Q: What does HSE06 give for MgBeCu2F8 (space group P-1, triclinic) (remark: doubtful: the cell and its end members may not have kept one structure)?
A: The energy of mixing from MgCuF4 and BeCuF4 in the P21/c structure is 9.009 meV/atom.